Calculated properties

With r2SCAN+rVV10, we obtain for CaGaSb in Cmcm, orthorhombic an Im ε_inter at ħω = 0.5 eV of 5.4, an Im ε_inter at ħω = 0.75 eV of 3.4, an Im ε_inter at ħω = 1 eV of 3.5, an Im ε_inter at ħω = 1.25 eV of 3.9, an Im ε_inter at ħω = 1.5 eV of 4.5 and an Im ε_inter at ħω = 2 eV of 7.8. With r²SCAN, we obtain for MgAl2 in I4_1/amd, tetragonal an Im ε_inter at ħω = 0.5 eV of 132, an Im ε_inter at ħω = 0.75 eV of 84, an Im ε_inter at ħω = 1 eV of 56, an Im ε_inter at ħω = 1.25 eV of 39, an Im ε_inter at ħω = 1.5 eV of 34 and an Im ε_inter at ħω = 2 eV of 27. Calculations on Hf4RuZn3 in P4/mmm, tetragonal with r²SCAN yield an Im ε_inter at ħω = 0.5 eV of 39, an Im ε_inter at ħω = 0.75 eV of 29, an Im ε_inter at ħω = 1 eV of 29, an Im ε_inter at ħω = 1.25 eV of 29, an Im ε_inter at ħω = 1.5 eV of 28 and an Im ε_inter at ħω = 2 eV of 28. Calculations on Zr4CuP in P4/mcc, tetragonal with r²SCAN yield an Im ε_inter at ħω = 3 eV of 12 and an Im ε_inter at ħω = 5 eV of 8.1. With r²SCAN, we obtain for BaPt2Sb2 in P4/nmm, tetragonal an Im ε_inter at ħω = 3 eV of 8.3 and an Im ε_inter at ħω = 5 eV of 7.9. Calculations on BaCaMg in P4/nmm, tetragonal with r²SCAN yield an Im ε_inter at ħω = 3 eV of 2.6 and an Im ε_inter at ħω = 5 eV of 2.3. Calculations on BaCaNi in P2_1/m, monoclinic with r2SCAN+rVV10 yield an Im ε_inter at ħω = 0.5 eV of 51, an Im ε_inter at ħω = 0.75 eV of 32, an Im ε_inter at ħω = 1 eV of 24, an Im ε_inter at ħω = 1.25 eV of 17, an Im ε_inter at ħω = 1.5 eV of 18 and an Im ε_inter at ħω = 2 eV of 11. With r²SCAN, we obtain for ScRhIrZn in Pmmm an Im ε_inter at ħω = 3 eV of 15 and an Im ε_inter at ħω = 5 eV of 13. Calculations on HfNi4Ir in F-43m with r²SCAN yield an Im ε_inter at ħω = 0.5 eV of 103, an Im ε_inter at ħω = 0.75 eV of 104, an Im ε_inter at ħω = 1 eV of 61, an Im ε_inter at ħω = 1.25 eV of 44, an Im ε_inter at ħω = 1.5 eV of 34 and an Im ε_inter at ħω = 2 eV of 23. Calculations on NpIn3 in Pm-3m, cubic with r²SCAN yield an Im ε_inter at ħω = 0.5 eV of 83, an Im ε_inter at ħω = 0.75 eV of 46, an Im ε_inter at ħω = 1 eV of 34, an Im ε_inter at ħω = 1.25 eV of 36, an Im ε_inter at ħω = 1.5 eV of 41 and an Im ε_inter at ħω = 2 eV of 28. Calculations on BaNi2In2 in C2/m with r²SCAN yield an Im ε_inter at ħω = 3 eV of 8.7 and an Im ε_inter at ħω = 5 eV of 6.1. Calculations on Zr2PSe2 in R-3m, rhombohedral with r2SCAN+rVV10 yield an Im ε_inter at ħω = 0.5 eV of 1.2, an Im ε_inter at ħω = 0.75 eV of 9.8, an Im ε_inter at ħω = 1 eV of 9.6, an Im ε_inter at ħω = 1.25 eV of 8.3, an Im ε_inter at ħω = 1.5 eV of 7.2 and an Im ε_inter at ħω = 2 eV of 9.5. With r²SCAN, we obtain for Zr2Ga2Al in P4/mbm, tetragonal an Im ε_inter at ħω = 0.5 eV of 32, an Im ε_inter at ħω = 0.75 eV of 27, an Im ε_inter at ħω = 1 eV of 31, an Im ε_inter at ħω = 1.25 eV of 27, an Im ε_inter at ħω = 1.5 eV of 24 and an Im ε_inter at ħω = 2 eV of 21. With r²SCAN, we obtain for YMg9Pd2 in I4_1/amd, tetragonal an Im ε_inter at ħω = 3 eV of 9.2 and an Im ε_inter at ħω = 5 eV of 2.6. Calculations on YMg5Pt2 in Immm, orthorhombic with r²SCAN yield an Im ε_inter at ħω = 3 eV of 6.5 and an Im ε_inter at ħω = 5 eV of 4.0. Calculations on RhPt6Cu in P4/mmm, tetragonal with r²SCAN yield an Im ε_inter at ħω = 0.5 eV of 119, an Im ε_inter at ħω = 0.75 eV of 100, an Im ε_inter at ħω = 1 eV of 94, an Im ε_inter at ħω = 1.25 eV of 55, an Im ε_inter at ħω = 1.5 eV of 36 and an Im ε_inter at ħω = 2 eV of 25. With r²SCAN, we obtain for Sr2Au4In5 in Immm, orthorhombic an Im ε_inter at ħω = 0.5 eV of 101, an Im ε_inter at ħω = 0.75 eV of 79, an Im ε_inter at ħω = 1 eV of 50, an Im ε_inter at ħω = 1.25 eV of 36, an Im ε_inter at ħω = 1.5 eV of 28 and an Im ε_inter at ħω = 2 eV of 20. With r2SCAN+rVV10, we obtain for BaZnAs2 in I4/mmm, tetragonal an Im ε_inter at ħω = 0.5 eV of 7.3, an Im ε_inter at ħω = 0.75 eV of 10, an Im ε_inter at ħω = 1 eV of 3.7, an Im ε_inter at ħω = 1.25 eV of 2.5, an Im ε_inter at ħω = 1.5 eV of 2.1 and an Im ε_inter at ħω = 2 eV of 2.3. With r²SCAN, we obtain for SmCH in C2/m an Im ε_inter at ħω = 3 eV of 4.1 and an Im ε_inter at ħω = 5 eV of 2.6. With r2SCAN+rVV10, we obtain for BiSb2As in R3m, rhombohedral an Im ε_inter at ħω = 3 eV of 24 and an Im ε_inter at ħω = 5 eV of 5.1. Calculations on Y3Ni2IrIn3 in P-62m with r²SCAN yield an Im ε_inter at ħω = 3 eV of 11 and an Im ε_inter at ħω = 5 eV of 7.1. Calculations on BaPd4Ge4 in I4/m, tetragonal with r²SCAN yield an Im ε_inter at ħω = 0.5 eV of 27, an Im ε_inter at ħω = 0.75 eV of 33, an Im ε_inter at ħω = 1 eV of 36, an Im ε_inter at ħω = 1.25 eV of 38, an Im ε_inter at ħω = 1.5 eV of 37 and an Im ε_inter at ħω = 2 eV of 22. Calculations on Cu3Al in R-3m, rhombohedral with r²SCAN yield an Im ε_inter at ħω = 0.5 eV of 28, an Im ε_inter at ħω = 0.75 eV of 28, an Im ε_inter at ħω = 1 eV of 21, an Im ε_inter at ħω = 1.25 eV of 19, an Im ε_inter at ħω = 1.5 eV of 8.6 and an Im ε_inter at ħω = 2 eV of 4.5. With r²SCAN, we obtain for Ru3Rh in P63/mmc an Im ε_inter at ħω = 3 eV of 33 and an Im ε_inter at ħω = 5 eV of 7.7.